First-principles data

[EAM (force field)] CoNi2 (space group I4/mmm, no. 139), -1% biaxial strain in the (001) plane (remark: without LO-TO splitting): top optical phonon = 264 cm-1
[PBEsol] Cd3Nb2O8 (space group C2/m, no. 12) (remark: without LO-TO splitting): top optical phonon = 823 cm-1
[LDA] CsGaSbH (space group P3m1, no. 156) (remark: without LO-TO splitting): top optical phonon = 1621 cm-1
[PBEsol] GaBiS4 (space group Cmmm, no. 65) (remark: without LO-TO splitting): top optical phonon = 288 cm-1